First-principles data

TS3 (aqueous Al–N cleavage by HF₂⁻, AlCl₂(H₂O)-NHAl(OH)₂(H₂O) cluster model of AlN), 3 further explicit waters, etchant at 1 mol/L, a path on which the metal first binds the new group; at this point: Al-N breaks; ωB97M-V/SMD//B3LYP-D4; Al-N WBO (bond to leaving group) 0.06; partial charge on the central Al from IAO population analysis 1.25 e; leaving N atom charge (IAO) -1.09 e